Within r2SCAN+U+rVV10, Na$_2$SrMnI$_6$ (R3, no. 146) is found to have a m* of holes parallel to the (001) plane of 7.4 m_0 and a m$_h$* along c of 8.8 m_0.

Within r2SCAN+rVV10, C$_{10}$H$_{10}$N$_{12}$O$_2$Zn (P2$_1$/c, no. 14) is found to have a theoretical band gap of 2.9 eV.

T-yttrium orthotantalate (I4$_1$/a, no. 88) was studied in r2SCAN shifted to the HSE06 gap, where its refractive index extrapolated to infinite wavelength equals 2.02, its high-frequency relative permittivity equals 4.08, its n at 589 nm equals 2.05, its Δn (long-wavelength limit) equals 0.060, its Δn at 589 nm equals 0.064 and its Abbe number equals 46.

Within HSE, C26H26Br2CuN6O2S2 (P-1) is found to have a theoretical minimum direct band gap of 2.61 eV.

Within r2SCAN+U, CuCd$_2$NpO$_6$ (C2/m, no. 12) is found to have a principal EFG component V$_{zz}$ at the Cu site of -11.3 ×10²¹ V/m², a (V$_{xx}$ − V$_{yy}$)/V$_{zz}$ at the Cu site of 0.02, a magnitude of e²qQ/h at the Cu site of 59.9 MHz, a max. NQR freq. (Cu) of 29.9 MHz, a principal EFG component V$_{zz}$ at the Cd site of -6.12 ×10²¹ V/m² and a (V$_{xx}$ − V$_{yy}$)/V$_{zz}$ at the Cd site of 0.36.

La$_2$ZnS$_4$ (Pnma, no. 62) was studied in r2SCAN+rVV10, where its splitting of the top two valence bands equals 0.00 eV.

Within r²SCAN, CsNdF$_4$ (P4/mmm, no. 123) is found to have an electron mass m* in the basal (ab) plane of 0.71 m_0 and an electron effective mass m$_e$* along the c direction of 1.2 m_0.

Within r²SCAN, Sc$_3$PbC (Pm$\bar{3}$m, no. 221) is found to have an interband imaginary permittivity ε″ at 0.5 eV of 0.00, an interband imaginary permittivity ε″ at 0.75 eV of 0.66, an interband imaginary permittivity ε″ at 1 eV of 6.5, an interband imaginary permittivity ε″ at 1.25 eV of 15, an interband imaginary permittivity ε″ at 1.5 eV of 21 and an interband imaginary permittivity ε″ at 2 eV of 19.

Within r²SCAN, BaIn$_2$Sn$_2$ (I4/mmm, no. 139) is found to have a density of states at the Fermi energy including spin-orbit interaction of 0.40 per eV per atom.

RbCrSnS4 (Pm) was studied in r2SCAN+rVV10, where its energy above the convex hull equals 0.0 meV/atom, its cohesive energy equals 3.92 eV/atom, its mass density equals 3.60 g cm⁻³ and its spin-orbit-corrected formation energy per atom equals -1.007 eV/atom.

Ba$_3$Mg$_2$Ag$_4$Zn$_2$ (P$\bar{3}$m1, no. 164) was studied in r²SCAN, where its Bader partial charge averaged over Ba sites equals 1.21 e, its Bader partial charge averaged over Mg sites equals 1.24 e, its Bader partial charge averaged over Ag sites equals -1.35 e and its Bader partial charge averaged over Zn sites equals -0.35 e.

Within r²SCAN, La2ZnIrO6 (P2_1/c, monoclinic) is found to have a hole effective mass along b of 2.7 m_0, a m* of holes at 7° from the a-axis of 4.9 m_0 and a hole effective mass at 7° from the normal to the ab plane of 12 m_0.